Calculated properties

| Crystal | Symmetry | System | Functional | Lattice constant a [Å] | Lattice constant b [Å] | Lattice constant c [Å] | Density [g/cm³] | Mean distance to the nearest neighbour [Å] | Shortest distance from Se to its first shell of neighbours [Å] |
|---|---|---|---|---|---|---|---|---|---|
| BiSb₃Se₄Te₂ | Pm | +3% (001) biaxial strain | PBE+D3(BJ) | 7.381 | 4.252 | 9.579 | 6.542 | 2.866 | 2.737 |